Simulation summary

r2SCAN+rVV10 gives rhombohedral Cs2Rb2HgSb2 in R-3m a closest Hg–Sb contact distance of 2.65 Å, a closest Cs–Sb contact distance of 3.82 Å and a closest Rb–Sb contact distance of 3.82 Å.